formula, functional, remark, result
amorphous Fe71Ta20C9, r2SCAN, a learned potential made the glass, harmonic vibrational heat capacity per unit mass at 100 K 0.176 J g⁻¹ K⁻¹; harmonic vibrational heat capacity per unit mass at 150 K 0.233 J g⁻¹ K⁻¹; harmonic vibrational heat capacity per unit mass at 200 K 0.264 J g⁻¹ K⁻¹; harmonic vibrational heat capacity per unit mass at 250 K 0.282 J g⁻¹ K⁻¹; harmonic vibrational heat capacity per unit mass at 300 K 0.294 J g⁻¹ K⁻¹; harmonic vibrational heat capacity per unit mass at 400 K 0.306 J g⁻¹ K⁻¹
amorphous Al66Nb27Hf7 oxide, r²SCAN+rVV10, a learned potential made the glass, harmonic vibrational heat capacity per unit mass at 100 K 0.185 J g⁻¹ K⁻¹; harmonic vibrational heat capacity per unit mass at 150 K 0.309 J g⁻¹ K⁻¹; harmonic vibrational heat capacity per unit mass at 200 K 0.415 J g⁻¹ K⁻¹; harmonic vibrational heat capacity per unit mass at 250 K 0.500 J g⁻¹ K⁻¹; harmonic vibrational heat capacity per unit mass at 300 K 0.566 J g⁻¹ K⁻¹; harmonic vibrational heat capacity per unit mass at 400 K 0.655 J g⁻¹ K⁻¹
"an amorphous solid of 10.6% BaO, 42.3% Bi2O3, 47.1% SiO2 by moles", r²SCAN+rVV10, a learned potential made the glass, harmonic vibrational heat capacity per unit mass at 100 K 0.150 J g⁻¹ K⁻¹; harmonic vibrational heat capacity per unit mass at 150 K 0.201 J g⁻¹ K⁻¹; harmonic vibrational heat capacity per unit mass at 200 K 0.239 J g⁻¹ K⁻¹; harmonic vibrational heat capacity per unit mass at 250 K 0.268 J g⁻¹ K⁻¹; harmonic vibrational heat capacity per unit mass at 300 K 0.290 J g⁻¹ K⁻¹; harmonic vibrational heat capacity per unit mass at 400 K 0.321 J g⁻¹ K⁻¹
"Co-B-W amorphous alloy (20 at.% B and 5 at.% W, balance Co)", r2SCAN, a learned potential made the glass, harmonic vibrational heat capacity per unit mass at 100 K 0.200 J g⁻¹ K⁻¹; harmonic vibrational heat capacity per unit mass at 150 K 0.282 J g⁻¹ K⁻¹; harmonic vibrational heat capacity per unit mass at 200 K 0.333 J g⁻¹ K⁻¹; harmonic vibrational heat capacity per unit mass at 250 K 0.364 J g⁻¹ K⁻¹; harmonic vibrational heat capacity per unit mass at 300 K 0.385 J g⁻¹ K⁻¹; harmonic vibrational heat capacity per unit mass at 400 K 0.410 J g⁻¹ K⁻¹
a-ZTO (Sn:Zn = 59:41), r²SCAN+rVV10, a learned potential made the glass, harmonic vibrational heat capacity per unit mass at 500 K 0.475 J g⁻¹ K⁻¹; harmonic vibrational heat capacity per unit mass at 600 K 0.490 J g⁻¹ K⁻¹
"Co-P-Y-Si amorphous alloy (24 at.% P, 8 at.% Y and 6 at.% Si, balance Co)", r2SCAN, a learned potential made the glass, harmonic vibrational heat capacity per unit mass at 500 K 0.451 J g⁻¹ K⁻¹; harmonic vibrational heat capacity per unit mass at 600 K 0.458 J g⁻¹ K⁻¹
a-Zr-Ti-O (cation ratio Zr:Ti = 53:47), r²SCAN+rVV10, a learned potential made the glass, harmonic vibrational heat capacity per unit mass at 100 K 0.198 J g⁻¹ K⁻¹; harmonic vibrational heat capacity per unit mass at 150 K 0.319 J g⁻¹ K⁻¹; harmonic vibrational heat capacity per unit mass at 200 K 0.415 J g⁻¹ K⁻¹; harmonic vibrational heat capacity per unit mass at 250 K 0.487 J g⁻¹ K⁻¹; harmonic vibrational heat capacity per unit mass at 300 K 0.539 J g⁻¹ K⁻¹; harmonic vibrational heat capacity per unit mass at 400 K 0.606 J g⁻¹ K⁻¹
amorphous lanthanum hafnium yttrium tantalum oxide (La₀.₅Hf₀.₂Y₀.₁₆Ta₀.₁₄O₁.₇₄), r²SCAN+rVV10, a learned potential made the glass, harmonic vibrational heat capacity per unit mass at 500 K 0.364 J g⁻¹ K⁻¹; harmonic vibrational heat capacity per unit mass at 600 K 0.373 J g⁻¹ K⁻¹